Computed values

DFT-r2SCAN gives rhombohedral Sc8C3ON3 (R-3m, No. 166) a Fermi-level DOS projected onto Sc 3d orbitals (per eV per Sc atom) of 0.43, a Fermi-level DOS projected onto C 2p orbitals (per eV per C atom) of 0.62, a Fermi-level DOS projected onto O 2p orbitals (per eV per O atom) of 0.068 and a Fermi-level DOS projected onto N 2p orbitals (per eV per N atom) of 0.17.

DFT-r2SCAN gives YCu3Zn2 (Cmmm) a Fermi-level DOS projected onto Y 4d orbitals (per eV per Y atom) of 1.33, a Fermi-level DOS projected onto Cu 3d orbitals (per eV per Cu atom) of 0.12 and a Fermi-level DOS projected onto Zn 3d orbitals (per eV per Zn atom) of 0.012.